[PBE] KAgSnF6 in F-43m: formation enthalpy = -2.27 eV atom⁻¹
[rVV10] orthorhombic germanium monosulfide: energy difference ΔE vs. the rock salt (B1) structure = -46.19 meV/atom
[PET-OMAD-S+D3(BJ) (machine-learned potential)] In3GaTe4 in P3m1, trigonal: B0 = 31 GPa
[PET-OMAD-S (machine-learned potential)] ZrHfSiGe in Pmm2, orthorhombic: volume = 17.9 Å3/atom
[PBEsol] BiInN2 in P4/mmm, tetragonal: Debye temperature (elastic) = 372.6 K
[HSE06@PBE] Cd3S2Se in C2/m, monoclinic (remark: doubtful: the step to a band edge, which was taken from another method's bands, may not hold here): calculated minimum direct energy gap = 0.760 eV
[PBEsol] IrNiSi in F-43m, cubic: formation enthalpy = 0.00 eV atom⁻¹
[PBEsol] InGaP2 in P3m1: elastic tensor component C33 = 159.0 GPa, elastic tensor component C44 = 32.38 GPa, Poisson's ratio (Voigt–Reuss–Hill average) = 0.273, Vickers hardness HV from an empirical formula = 5.923 GPa, aggregate compressional wave velocity VP = 5.275 km/s, transverse acoustic velocity vT in polycrystalline form = 2.950 km/s
[GLLB-SC] CsInTi2O6 in I-42m, at 4 GPa: electron effective mass = 0.51 m_0
[PBEsol+D3(BJ)] In2Ga2Sb3P in R3m, rhombohedral: N(EF) = 0.110 states/eV per atom
[PBE] Nd2O2Se (neodymium oxyselenide) in P-3m1, trigonal, +2% biaxial strain in the (0001) plane: largest local spin magnetic moment μ_spin = 2.828 μB, mean in-plane normal stress in the tension-positive convention = 3.312 GPa, N(E) within ~0.2 eV of EF = 2.294 states/eV per atom, spin polarization P close to the Fermi level = 100 %
[revTPSS] ScPb2BiO6 in Pmm2, orthorhombic (remark: doubtful: it includes the strain energy of another functional's geometry): formation enthalpy = -1.59 eV atom⁻¹